First-principles data

reconstructed fluorinated monoclinic HfO2(-111) surface bearing F, after adsorption of 6.1 HF/nm², 1.31 nm² surface cell
functional: HSE06//r²SCAN+rVV10
remark: a rebuilt layer, which a real surface needn't reach
shift of the vacuum level from the unmodified surface, relative to the potential deep in the slab: -1.56 eV

β-Si3N4(10-10) surface with NH2 and NH densities of 4.5 and 4.5 per nm², after 1.5 HF per nm² were adsorbed, 1.32 nm² surface cell
functional: r²SCAN+rVV10
shift of the vacuum level from the unmodified surface, relative to the potential deep in the slab: 0.19 eV

initially bare Si0.5Ge0.5(100), with buckled dimers (p(2×2)), after adsorbing 13.1 H per nm², 1.23 nm² cell
functional: rev-vdW-DF2//r²SCAN+rVV10
remark: a rebuilt layer, which a real surface needn't reach; one random arrangement of the alloy; r2SCAN+rVV10 missed its lab check on level shifts
shift of the vacuum level from the unmodified surface, relative to the potential deep in the slab: -0.19 eV

initially clean GaN(10-10) after adsorption of 4.1 Cl atoms per nm², 0.99 nm² surface cell
functional: rev-vdW-DF2//r²SCAN+rVV10
shift of the vacuum level from the unmodified surface, relative to the potential deep in the slab: 0.83 eV

clean p(2×2)-reconstructed Si(100) surface with asymmetric (buckled) dimers after uptake of 1.7 I atoms/nm², 1.18 nm² surface cell
functional: RPBE//r²SCAN+rVV10
remark: r2SCAN+rVV10 missed its lab check on level shifts
shift of the vacuum level from the unmodified surface, relative to the potential deep in the slab: 0.12 eV

initially bare rutile GeO2(110), after adsorbing 8.4 HF per nm², 1.07 nm² cell
functional: r²SCAN+rVV10
remark: sensitive to the slab's thickness
shift of the vacuum level from the unmodified surface, relative to the potential deep in the slab: -0.03 eV

hydroxylated α-Al2O3(1-102), with 4.1 terminal OH and 4.1 bridging OH per nm², after replacing 8.2 OH per nm² by Cl, 1.22 nm² surface cell
functional: rev-vdW-DF2//r²SCAN+rVV10
remark: a rebuilt layer, which a real surface needn't reach; the starting surface has a lower form
shift of the vacuum level from the unmodified surface, relative to the potential deep in the slab: 1.82 eV

α-cristobalite SiO2(101), reconstructed and bearing NH2, with 1.2 HCl nm⁻² adsorbed, 1.63 nm² surface cell
functional: rev-vdW-DF2//r²SCAN+rVV10
remark: the surface is metastable, as it has a lower form
shift of the vacuum level from the unmodified surface, relative to the potential deep in the slab: 1.07 eV

initially clean InP(110) after adsorption of 4.1 O atoms per nm², 1.47 nm² surface cell
functional: r²SCAN+rVV10
remark: a rebuilt layer, which a real surface needn't reach; this method missed its lab check on level shifts
shift of the vacuum level from the unmodified surface, relative to the potential deep in the slab: -0.01 eV

a rearranged form of bare monoclinic ZrO2(001), after replacing 5.6 O per nm² by 2 Br each, 1.07 nm² cell
functional: RPBE//r²SCAN+rVV10
remark: a rebuilt layer, which a real surface needn't reach
shift of the vacuum level from the unmodified surface, relative to the potential deep in the slab: 0.73 eV

initially bare tetragonal SrTiO3(001), TiO2-ended, after adsorbing 2.5 HCl per nm², 1.21 nm² cell
functional: RPBE//r²SCAN+rVV10
shift of the vacuum level from the unmodified surface, relative to the potential deep in the slab: 1.33 eV

initially clean monoclinic WO3(001) with 3.7 O per nm² each replaced by 2 Cl, 1.08 nm² surface cell
functional: r²SCAN+rVV10
shift of the vacuum level from the unmodified surface, relative to the potential deep in the slab: 0.40 eV

4H-SiC(0001), with one H on each top Si atom, after replacing 1.0 H per nm² by Cl, 0.98 nm² cell
functional: rev-vdW-DF2//r²SCAN+rVV10
remark: on the hexagonally stacked one of this polytype's two terraces; r2SCAN+rVV10 missed its lab check on level shifts
shift of the vacuum level from the unmodified surface, relative to the potential deep in the slab: 0.15 eV

initially clean α-MoO3(010) slab in which 0.8 oxygen atoms per nm² have each been exchanged for 2 Cl, 1.29 nm² surface cell
functional: HSE06//r²SCAN+rVV10
remark: a rebuilt layer, which a real surface needn't reach; the slab may be too thin
shift of the vacuum level from the unmodified surface, relative to the potential deep in the slab: -0.20 eV

initially bare rutile TiO2(110), after replacing 5.2 O per nm² by S, 1.15 nm² surface cell
functional: r²SCAN+rVV10
remark: sensitive to the slab's thickness
shift of the vacuum level from the unmodified surface, relative to the potential deep in the slab: 0.50 eV

initially bare rutile SnO2(110), after replacing 2.3 O per nm² by S, 1.29 nm² cell
functional: r²SCAN+rVV10
remark: sensitive to the slab's thickness
shift of the vacuum level from the unmodified surface, relative to the potential deep in the slab: 0.10 eV